According to r2SCAN-L, TaV4Ni in Cmmm has a density of states within about 0.4 eV of the Fermi level of 1.201 states/eV per atom.
At the r2SCAN meta-GGA level, Al3 Rh1 Sc2 Si2 Y1 in Amm2 shows a density of states within about 0.4 eV of the Fermi level of 0.317 states/eV per atom.
At the optB88-vdW level, Co4 Nb5 Ti1 W2 in I4/mmm shows a density of states within about 0.4 eV of the Fermi level of 1.080 states/eV per atom.
According to TM, Ca2CoNiO2 in I-42m has a density of states within about 0.4 eV of the Fermi level of 0.437 states/eV per atom, a spin polarisation near the Fermi level of -80.89 % and a largest spin moment on one atom of 1.027 μB.
According to LDA+SOC, Al1 C2 Cr1 Ti4 in P-6m2 has a density of states within about 0.4 eV of the Fermi level of 0.689 states/eV per atom, a largest spin moment on one atom of 2.251 μB and a largest orbital moment on one atom, in size of 0.027 μB.
According to vdW-DF2, Co5 Ni4 Ru1 in Pm has a density of states within about 0.4 eV of the Fermi level of 1.106 states/eV per atom, a spin polarisation near the Fermi level of -38.78 % and a largest spin moment on one atom of 1.727 μB.
According to revTPSS, Ca2 Hf1 Sb4 Zr1 in P2/m has a density of states within about 0.4 eV of the Fermi level of 0.266 states/eV per atom.
According to DFT (PBEsol), a neutral Ga<sub>Sb</sub> center in Ga1 Sb3 Te4 Y8 in R-3m (32 atoms per supercell) has a density of states within about 0.4 eV of the Fermi level of 0.340 states/eV per atom.
At the optB86b-vdW level, Al5 Nb1 Ni1 Ru5 in I-4m2 shows a density of states within about 0.4 eV of the Fermi level of 0.471 states/eV per atom.
At the r2SCAN-L level, Ti6MnP2 in P31m shows a density of states within about 0.4 eV of the Fermi level of 1.017 states/eV per atom.
According to HSE06 hybrid DFT, Ti2PdCu2Zn2 in R-3m has a density of states within about 0.4 eV of the Fermi level of 0.352 states/eV per atom, a spin polarisation near the Fermi level of -3.77 % and a largest spin moment on one atom of 0.529 μB.
At the DFT (PBEsol) level, Pt substituting for Ru (13-fold site) in MoRu3Si2 in P4/mmm (1 in 12) shows a density of states within about 0.4 eV of the Fermi level of 0.395 states/eV per atom.
At the r2SCAN+SOC level, Na substituting for W in W2C in P-31m (1 in 18) shows a density of states within about 0.4 eV of the Fermi level of 0.438 states/eV per atom.
At the DFT (PBEsol) level, a neutral V<sub>Mo</sub> center (site 1 of 3) in Mo5 N6 W1 in R32 (48 atoms per supercell) shows a density of states within about 0.4 eV of the Fermi level of 0.488 states/eV per atom.
According to HISS, a neutral Hf vacancy (site 3 of 3) in Hf3VC2As2 in P3m1 (32-atom cell) has a density of states within about 0.4 eV of the Fermi level of 0.340 states/eV per atom.
According to HSE06+D3(BJ), a neutral Se<sub>W</sub> center (next to 5 S and 1 Se) in S7 Se1 Ta1 W3 in Pm (24 atoms per supercell) has a density of states within about 0.4 eV of the Fermi level of 0.259 states/eV per atom.
At the DFT-LDA level, Hf1 Se2 Te4 Zr2 in P1 shows a density of states within about 0.4 eV of the Fermi level of 0.278 states/eV per atom.
According to SOGGA, Ga1 Ni3 Pt4 in C2/m has a density of states within about 0.4 eV of the Fermi level of 1.190 states/eV per atom, a spin polarisation near the Fermi level of -31.68 % and a largest spin moment on one atom of 0.638 μB.
At the r2SCAN meta-GGA level, C2 Hf3 N5 Nb4 in Cm shows a density of states within about 0.4 eV of the Fermi level of 0.318 states/eV per atom.
At the HSE06 hybrid DFT level, a neutral V<sub>La</sub> center in Ga1 Ge1 La1 Rh2 in I4mm (25 atoms per supercell) shows a density of states within about 0.4 eV of the Fermi level of 0.360 states/eV per atom.
At the TM level, Co3 Fe1 Ga2 in P4/mmm shows a density of states within about 0.4 eV of the Fermi level of 0.433 states/eV per atom, a spin polarisation near the Fermi level of 3.69 % and a largest spin moment on one atom of 2.823 μB.
At the rVV10 level, an Al<sub>As</sub> center in As1 S2 Sb2 in C2/m (1 of 6 replaced) shows a density of states within about 0.4 eV of the Fermi level of 0.112 states/eV per atom.
At the DFT (PBEsol) level, Mn1 Pd6 Rh2 in C2/m (remark: not the ground state) shows a density of states within about 0.4 eV of the Fermi level of 1.380 states/eV per atom, a spin polarisation near the Fermi level of 18.68 % and a largest spin moment on one atom of 3.587 μB.
At the mBEEF level, a neutral B<sub>i</sub> center in Bi1 Se5 Y6 in C2/m (36 atoms per supercell) shows a density of states within about 0.4 eV of the Fermi level of 0.407 states/eV per atom.